{"formula": "NiAsO3", "sg": "P1, no. 1", "xc": "r2SCAN+U, quasi-harmonic to first order", "mean linear thermal expansivity α (r2SCAN+U, T = 300 K) [ppm/°C]": 7.9, "mean linear thermal expansion coefficient from 300 to 1000 K calculated with r2SCAN+U [ppm/°C]": 9.3, "mean Grüneisen coefficient at room temperature using Hubbard-corrected r2SCAN": 0.80, "αK_T at room temperature from r²SCAN+U [MPa/K]": 2.05}